First-principles data

orthorhombic Sr2Mn2SbAs3 (#44) was studied in r2SCAN+rVV10, where its energy of the lowest non-altermagnetic order relative to the lowest altermagnetic order equals 0.8 meV per magnetic atom and its average altermagnetic spin splitting equals 0.006 eV. α-FeF3 was studied in r2SCAN+U, where its energy of the lowest non-altermagnetic order relative to the lowest altermagnetic order equals 41.3 meV per magnetic atom. Within r2SCAN meta-GGA, hexagonal CuVI3 (#176) is found to have an energy of the lowest non-altermagnetic order relative to the lowest altermagnetic order of -0.1 meV per magnetic atom, an average altermagnetic spin splitting of 0.000 eV, a maximum altermagnetic splitting ΔE_max of 0.00 eV and a current spin polarization along the optimal direction of 0.0 %. CsMn2SbS (I4mm) was studied in r2SCAN meta-GGA, where its energy of the lowest non-altermagnetic order relative to the lowest altermagnetic order equals 1.0 meV per magnetic atom, its average altermagnetic spin splitting equals 0.300 eV and its maximum altermagnetic splitting ΔE_max equals 0.70 eV. cubic Ni7O8 (#225) was studied in r2SCAN+U, where its energy of the lowest non-altermagnetic order relative to the lowest altermagnetic order equals -77.8 meV per magnetic atom, its average altermagnetic spin splitting equals 0.000 eV, its maximum altermagnetic splitting ΔE_max equals 0.00 eV and its current spin polarization along the optimal direction equals 0.0 %. Within r2SCAN meta-GGA, Sr2Mn2PdSb4 (P4mm) is found to have an energy of the lowest non-altermagnetic order relative to the lowest altermagnetic order of 2.5 meV per magnetic atom, an average altermagnetic spin splitting of 0.027 eV, a maximum altermagnetic splitting ΔE_max of 0.15 eV and a current spin polarization along the optimal direction of 0.0 %.